Crystal  Symmetry  Case  Method  Remark  Result
pristine (100) surface of TiN  -  reaction MoF6 → MoF5* + F* at a full inhibitor layer of bis(dimethylamino)dimethylsilane (bound by SiMe2(NMe2)2 → SiC4H12N* + C2H6N*; 1.1 per nm²), 1.78 nm² slab cell, gas phase at 10 Pa  transition-state theory on r2SCAN+rVV10  not checked against measurements; from a constrained structure, not a true saddle; its electronic state is in doubt; with estimated vibrations  log10 of the net rate per site in s⁻¹ at 250 °C, ignoring competing reactions 4.2; log10 of the net rate per site in s⁻¹ at 400 °C, ignoring competing reactions 4.1; log10 of the net rate per site in s⁻¹ at 550 °C, ignoring competing reactions 4.1
polar orthorhombic (Pca21) HfO2 with Y on 6.25% of the cation sites and F on 3.12% of the anion sites  -  stress-free, one quasi-random Hf30Y2O62F2 cell, uniform polarization reversal with oxygen crossing the cation planes, through Pbcm  r²SCAN  the same calculation in r2SCAN+rVV10 missed its lab check; real films switch at far lower fields  intrinsic coercive field from the maximum slope of the switching path, forward 18.0 MV/cm; homogeneous-switching coercive field from the path's steepest slope, backward 18.0 MV/cm
amorphous InGaO_x (In/Ga = 2/1)  -  O atom (bonded to 3 In and 1 Ga; 3.28 Å from the defect) at an O vacancy (charge 0; the missing O was bonded to 4 In; nearest metals In at 1.9 Å, In at 2.1 Å, In at 2.2 Å, In at 2.6 Å and In at 3.6 Å)  HSE06 on r2SCAN geometries  such values missed their lab check; a learned potential made the glass; it may ionize in a larger cell  NQCC C_Q for ¹⁷O 1.61 MHz
the gas-phase dissociative ionization e⁻ + GaMe2(CH2Ph) → GaMe2 + CH2Ph⁺ + 2 e⁻  -  -  B2GP-PLYP-D3(BJ)//ωB97X-D3(BJ)  not checked against measurements  Eth (thermochemical, 0 K) 9.90 eV
the gas-phase reaction Al(C2H5)2F → Al(C2H5)F + C2H5  -  -  a collision-limit estimate on ωB97M-V//PBE0-D3(BJ) with Lindemann falloff  not checked against measurements  log10 of the upper limit to the rate constant in s⁻¹ at 300 °C in 100 Pa of N2 -10.3
the 180° domain wall on (010) in polar orthorhombic (Pca21) Hf0.625Zr0.375O2  -  with the tetragonal pattern reversed and the polar layers in register, which is locally Pbca, one random arrangement of 168 sites  r2SCAN+rVV10  -  average bond length of Zr in the domain interior 2.158 Å; average bond length of Hf in the domain interior 2.145 Å; average length of the bonds formed by Zr at the domain boundary 2.156 Å; average length of the bonds formed by Hf at the domain boundary 2.143 Å
1 ML H(fcc)/Ru(0001)  -  Si atom (in C9H24NO3Si, which has no bond to the surface; bonded to 3 O and C) of reacted (3-aminopropyl)triethoxysilane (turned into C9H24NO3Si (with H from the slab, with no bond to the surface)), adsorbate coverage of 0.63 per nm²  RPBE ΔSCF on r2SCAN+rVV10 geometries  not checked against measurements; other products may be lower; the hole is probably overscreened in this small cell  core-level Si 2p3/2 binding-energy shift (relative to Si bonded to 3 O and C in gaseous APTES, after adding the adsorbate-free surface's work function) 0.78 eV
NH2/NH-terminated amorphous Si3N4 (4.3 NH2/nm², 4.3 NH/nm²)  -  reaction Mo(CO)6 → Mo(CO)5* + CO at a full inhibitor layer of butyltrihydroxysilane (bound by Si(nBu)(OH)3 + NH2* → SiC4H11O3* + NH3; 3.4 per nm²), less one molecule per cell,, 1.16 nm² slab cell, gas phase at 10 Pa  transition-state theory on ωB97M-V//r2SCAN+rVV10  not checked against measurements; from a constrained structure, not a true saddle; its edge-sharing tetrahedra may be unusually reactive; one patch of a glass that a learned potential made; the reference layer relaxed to a lower form; the slab has a lower form; with estimated vibrations  log10 of the net rate per site in s⁻¹ at 150 °C, ignoring competing reactions -8.1; log10 of the net rate per site in s⁻¹ at 250 °C, ignoring competing reactions -6.6; log10 of the net rate per site in s⁻¹ at 350 °C, ignoring competing reactions -5.6
bare W(110)  -  reaction Mo(CO)6 → Mo(CO)5* + CO* at a full inhibitor layer of ethanethiol (bound by EtSH → C2H5S* + ½ H2; 6.1 per nm²), less one molecule per cell,, 1.48 nm² cell, gas at 10 Pa  transition-state theory on optB88-vdW//r2SCAN+rVV10  not checked against measurements; from a constrained structure, not a true saddle; the inhibitors move aside, over an unknown barrier; the top may be a constrained point on the way into the layer; with estimated vibrations  Ea(from adsorbed state, 250 °C) in the Arrhenius rate law 0.29 eV; base-10 logarithm of the unimolecular rate constant from the adsorbed state in s⁻¹ at 250 °C 9.3; decadic logarithm of the reaction probability per incident molecule at 250 °C -4.9
Li-P co-doped wurtzite AlN with 8.33% Li and 8.33% P on the cation sites  -  unstressed, disorder represented by a single Al40Li4P4N48 quasirandom cell  HSE06  the same calculation in r2SCAN+rVV10 missed its lab check  thickness-mode electromechanical coupling coefficient kt² 5.1 %
Dy-doped wurtzite GaN with Dy on 4.17% of cation sites  -  unstressed, disorder represented by a single Ga46Dy2N48 quasirandom cell  PBEsol  not checked against measurements  cell parameter a 3.207 Å; c-axis length 5.210 Å
GaN(0001)-2×2, N adatom structure, H-covered  -  reaction GaCl(g) → GaCl* (adsorption of a growth species), lateral cell area of 1.05 nm²  ωB97M-V//r2SCAN+rVV10  not checked against measurements; a bond of the slab itself opens  energy of the adsorbed system relative to the separated surface and adsorbate -1.63 eV
dimolybdenum nitride  No. 141  Si_i  r²SCAN  not checked against measurements; the host's order may not be its lowest; the perfect host can distort, which makes this less sure; a lower, rearranged form of the interstitial may be missing; a lower, disordered structure isn't counted  solution energy of Si relative to bulk Si 3.29 eV
a free-standing (110) film of 4 cation layers cut from rutile (P42/mnm) TiO2  -  2×1 cell, with 1 × (O replaced by 2 F) on each face per 38 Å² cell  HSE06 on r2SCAN+rVV10 geometries  not checked against measurements  surface formation energy (mean of both faces, relative to the crystal and free HF and H2O at 0 K) -0.08 J/m²; oxygen-to-fluorine substitution energy of the bare film per O replaced by 2 F (reactant HF, byproduct H2O, negative if favorable) -1.341 eV; magnitude of the vacuum-level step across the film 0.00 eV; change in ionization potential relative to the bare film (from the bulk VBM, averaged over both surfaces) 0.64 eV
gas-phase dissociation HfBr(NMe2)2 → Hf(NMe2)2 + Br  -  -  ωB97M-V//ωB97X-D3(BJ)  not checked against measurements  bond strength (BDE, 0 K) 4.39 eV
the gas-phase dissociative ionization e⁻ + GaOI → GaO⁺ + I + 2 e⁻  -  -  r2SCAN-D4//ωB97X-D3(BJ)  not checked against measurements  Eth (thermochemical, 0 K) 12.53 eV